Simulation summary

With GGA-PBEsol, we obtain for NbRu3RhGa3 in R-3m a theoretical bandgap energy of 0.00 eV. With DD-r2SCANH, we obtain for AlHF₂ in C2/c a theoretical bandgap energy of 10.53 eV.